Calculated properties

HSE06 ΔSCF on r2SCAN+rVV10 geometries gives an In atom (in CH3In; bonded to C, and to 3 O of the surface) of reacted InMe3 (split into CH3In (on O) and 2 × CH3 (on Al)) on clean (0001)-oriented α-Al2O3 surface (surface coverage 0.73 nm⁻²) (remark: its lab check passed, but had no case like this; its calibration, in a metal, may not carry over; other products may be lower) a binding energy Eb of the indium 3d5/2 level with respect to the vacuum level of the surface without adsorbates (calibrated to one measured line) of 450.31 eV.

r2SCAN ΔSCF on r2SCAN+rVV10 geometries gives a surface In atom (bonded to 3 O, and to Ru of the adsorbate; 0.7 Å below the adsorbate-free surface's top heavy atom) beside intact adsorbed RuCp2 on clean amorphous InGaZnO4 (surface coverage 0.86 nm⁻²) (remark: its lab check passed, but had no case like this; one small patch, and a learned potential made the glass; its calibration, in a metal, may not carry over; a bond of the surface opens) a binding energy Eb of the indium 3d5/2 level with respect to the vacuum level of the surface without adsorbates (calibrated to one measured line) of 449.99 eV.

RPBE ΔSCF on r2SCAN+rVV10 geometries predicts that an In atom (bonded to 3 C, and to 3 Ru of the surface) of intact adsorbed InMe3 on 0.25 ML O(hcp)/Ru(0001)-(2×2) (surface coverage 0.99 nm⁻²) (remark: its lab check passed, but had no case like this; its calibration, in a metal, may not carry over; at best metastable, as a reacted form is lower) has an In 3d5/2 BE (vs. EF, one-point calibration to experiment) of 443.06 eV.

PBEsol ΔSCF on r2SCAN+rVV10 geometries predicts that a surface In atom (bonded to 5 O, and to O of the adsorbate; 1.2 Å below the adsorbate-free surface's top heavy atom; one of 2 alike) beside reacted acetic acid (split into C2H3O2 (on In) and H (on O)) on clean bixbyite In2O3(111) surface (surface coverage 0.56 nm⁻²) (remark: its calibration, in a metal, may not carry over; other products may be lower) has a binding energy Eb of the indium 3d5/2 level with respect to the vacuum level of the surface without adsorbates (calibrated to one measured line) of 449.47 eV.

HSE06 ΔSCF on r2SCAN+rVV10 geometries predicts that a surface In atom (bonded to 3 P, and to O of the adsorbate; 2.3 Å below the adsorbate-free surface's top heavy atom; one of 2 alike) beside reacted O3 (split into 3 × O (on In and P)) on clean InP(110) surface (surface coverage 0.68 nm⁻²) (remark: its lab check passed, but had no case like this; its calibration, in a metal, may not carry over; other products may be lower) has a binding energy Eb of the indium 3d5/2 level with respect to the vacuum level of the surface without adsorbates (calibrated to one measured line) of 449.24 eV.

PBEsol ΔSCF on r2SCAN+rVV10 geometries predicts that an In atom (in CH3In; bonded to C, and to 2 Ni and 2 Si of the surface) of reacted InMe3 (split into CH3In (on Ni and Si) and 2 × CH3 (on Si)) on clean NiSi(010) (Pnma setting, b the shortest axis) (surface coverage 0.89 nm⁻²) (remark: its lab check passed, but had no case like this; the thin slab distorts; the surface is metastable, as it has a lower form; its calibration, in a metal, may not carry over; other products may be lower) has an In 3d5/2 BE (vs. EF, one-point calibration to experiment) of 443.88 eV.

HSE06 ΔSCF on r2SCAN+rVV10 geometries predicts that an In atom (in C2H6InO3; bonded to 2 O and C, and to 2 O of the surface) of the adsorbed product of the step O-InMe2* + O3 → O-InMe(OOOMe)* (earlier: InMe3 binds at O-H and loses Me as CH4) on α-cristobalite SiO2(101) surface with 4.9 single silanol groups per nm² (surface coverage 0.61 nm⁻²) (remark: its lab check passed, but had no case like this; its calibration, in a metal, may not carry over; the product may have lower forms) has a binding energy Eb of the indium 3d5/2 level with respect to the vacuum level of the surface without adsorbates (calibrated to one measured line) of 451.05 eV.

r2SCAN ΔSCF on r2SCAN+rVV10 geometries predicts that an In atom (bonded to 6 O) of gaseous tris(acetylacetonato)indium (In(acac)3) (free gas-phase molecule) (remark: its lab check passed, but lacked some of these elements; its calibration, in a metal, may not carry over) has a binding energy Eb of the indium 3d5/2 level with respect to the vacuum level on a scale anchored to one measured peak of 449.78 eV.